Simulation summary

| formula | space group | theory | remark | energy of mixing from PoSe2 and PoS2 in the C2/m structure [meV/atom] |
|---|---|---|---|---|
| Po3Se2S4 | #1 | optB86b-vdW | doubtful: it includes the strain energy of another functional's geometry | 7.779 |